crystal; symmetry; system; theory; remark; result
tetragonal As1 Rb1 Sr1; #129; -; WC; -; formation energy -0.8 eV per atom
orthorhombic La4 O4 S1 Te1; #65; -; SevenNet-0 (machine-learned potential); -; K_0 70 GPa
tetragonal Al1 Cu2 In1 Te4; #82; -; PET-MAD-S 1.6+D3(BJ) (machine-learned potential); -; volume 28 A^3/atom
triclinic F6 Fe1 In1; #2; ε_[11-20] = -1.5%, uniaxial; PBEsol+SOC; -; net magnetic moment μ 0.0 μB/atom
monoclinic Ga4 Se1 Te3; #6; under +1.5% shear between [100] and [010]; PET-OMat-S+D3(BJ) (machine-learned potential); without LO-TO splitting; highest Γ-point phonon frequency 281 cm⁻¹
orthorhombic O4 Pt1 Ru1; #65; at 6 GPa; WC; -; D(E) averaged from about 0.2 eV below to about 0.2 eV above E_F 0.611 states/eV per atom
tetragonal Cr2 Tl1; #139; -; r2SCAN; -; volume 15 A^3/atom
hcp Fe; P63/mmc; +0.75% shear strain between [0001] and [1-100]; r2SCAN; without LO-TO splitting; highest Γ-point phonon frequency 338 cm⁻¹
orthorhombic Si1 V5; #65; -; PBEsol; -; lowest zone-center optical phonon frequency (negative if imaginary) 136.5 cm⁻¹
rhombohedral In3 Te4; #166; ε_[1-100] = -1.5%, uniaxial; rev-vdW-DF2; -; D(E) averaged from about 0.2 eV below to about 0.2 eV above E_F 0.222 states/eV per atom
orthorhombic Mg1 Sb2 Sr2; #36; ε_[001] = -1.6%, uniaxial; PBEsol; -; lowest zone-center optical phonon frequency (negative if imaginary) 59.69 cm⁻¹
cubic cobalt digermanide; #225; -; PET-OMat-S (machine-learned potential); -; formation energy -0.1 eV per atom